DFT results

[r2SCANh] CdHgSe2 [R3m]: computed electronic band gap = 0.53 eV
[r2SCAN+D3(BJ)] VTaCSe2 [P3m1], (11-20) biaxial strain, ε = +0.75%: minimum optical phonon frequency ω_min at the Γ point (imaginary modes negative) = 106.0 cm^-1
[PET-OMat-S (machine-learned potential)] CsZnP [P6_3/mmc]: V/N = 29.2 Å³/atom
[HSE06] CsYTeSe [R3m], lattice fixed to that of CsAcTeSe: computed electronic band gap = 2.65 eV
[PBEsol] LiCaBi [P63mc]: B0 = 26 GPa
[MACE-MPA-0 (machine-learned potential)] AgCuIn2SeS3 [P1]: B0 = 53 GPa
[PBEsol] ordered Mg0.25Cd0.25Zn0.5S [P-42m] (remark: without LO-TO splitting): ω_max(Γ) = 356 cm^-1
[r2SCAN] Cs3NaMoWO8 [P3m1]: minimum optical phonon frequency ω_min at the Γ point (imaginary modes negative) = 34.05 cm^-1
[LDA] BaAlF6 [Fm-3m]: density of electronic states g(E) within roughly 0.2 eV on either side of the Fermi level = 1.765 states/eV per atom, shear modulus (VRH average) = 15.18 GPa, polycrystalline Young's modulus (Hill) = 41.55 GPa, C11 = 127.8 GPa, C12 = 14.87 GPa, C44 = 3.54 GPa
[PBEsol] RbKAlF5 [Pmmm]: V/N = 17.0 Å³/atom
[r2SCAN] calcium orthovanadate [C2/m]: formation energy per atom = -3.08 eV per atom; vs experiment: Ca3V2O8 (R3c): formation enthalpy = -3782.5 kJ/mol (298 K)
[HSE06] Ta3FeRh2 [P4/mmm]: V/N = 15.0 Å³/atom